Q: What does SevenNet-l3i5 (machine-learned potential) give for a neutral Pt vacancy defect (Vac_Pt) in MoCo₄Pt (#216) (24-atom host supercell, chemical potentials taken from the elemental phases)?
A: The formation energy is 1.9 eV.

Task: estimate the r2SCAN+SOC result for a neutral S-on-Se antisite defect (S_Se) (site 5 of 5) in Zn₈SSe₇ (#8) (32-atom host supercell, chemical potentials taken from the elemental phases) (remark: doubtful: it includes the strain energy of another functional's geometry).
Answer: formation energy -0.3 eV

Task: estimate the OFR2 result for a neutral Rh vacancy defect (Vac_Rh) in Mg₃RhPt₂ (#164) (48-atom host supercell, chemical potentials taken from the elemental phases) (remark: doubtful: it includes the strain energy of another functional's geometry).
Answer: formation energy 0.9 eV

Task: estimate the PET-OMat-S (machine-learned potential) result for a neutral Si interstitial (Siᵢ) in NpSi₂ (#15) (in the silicon-rich limit, using a cell of 24 atoms).
Answer: formation energy 2.2 eV

Q: What does r2SCAN+SOC give for a neutral Cu-on-Pd antisite defect (Cu_Pd) (12-fold site) in Pd₅CuAs (#123) (28-atom host supercell, chemical potentials taken from the elemental phases) (remark: doubtful: it includes the strain energy of another functional's geometry)?
A: The formation energy is 0.1 eV.

Q: What does PBEsol give for a neutral H interstitial in Na2CaSnBr6 (R3) (30-atom cell, from the pure elements)?
A: The formation energy is 1.9 eV.

Task: estimate the PBEsol result for a neutral Ge vacancy defect (Vac_Ge) in SrRuGe₃ (#194) (30-atom host supercell, chemical potentials taken from the elemental phases).
Answer: formation energy 1.7 eV

Q: What does GAM give for a neutral I vacancy defect (Vac_I) in a sheet of UNI (24-atom host supercell, chemical potentials taken from the elemental phases) (remark: doubtful: it includes the strain energy of another functional's geometry)?
A: The formation energy is 1.7 eV.